Calculated properties

[r2SCAN+SOC] cubic CrF6Sc [Fm-3m]: MAE density = -0.017 MJ/m³, magnetocrystalline anisotropy energy = -0.013 meV per magnetic atom
[r2SCAN+SOC] cubic CrCs2H6K [Fm-3m]: MAE density = -0.015 MJ/m³, magnetocrystalline anisotropy energy = -0.017 meV per magnetic atom
[r2SCAN+SOC] CuCrHfS4 [P2/m]: MAE density = 0.024 MJ/m³, magnetocrystalline anisotropy energy = 0.019 meV per magnetic atom
[r2SCAN+SOC] Tl2TcBr6 [Fm-3m]: MAE density = -0.0012 MJ/m³, magnetocrystalline anisotropy energy = -0.0020 meV per magnetic atom
[r2SCAN+SOC] tetragonal IrPdV2 [P4/mmm]: MAE density = 0.99 MJ/m³, magnetocrystalline anisotropy energy = 0.17 meV per magnetic atom
[r2SCAN+SOC] trigonal GdK3O6Sb2 [P-3m1]: MAE density = -0.066 MJ/m³, magnetocrystalline anisotropy energy = -0.094 meV per magnetic atom
[r2SCAN+SOC] CoPd12Zn3 [P4/mmm]: MAE density = 0.32 MJ/m³, magnetocrystalline anisotropy energy = 0.46 meV per magnetic atom
[r2SCAN+SOC] tetragonal MgMnNi2 [P4/mmm]: MAE density = -0.15 MJ/m³, magnetocrystalline anisotropy energy = -0.016 meV per magnetic atom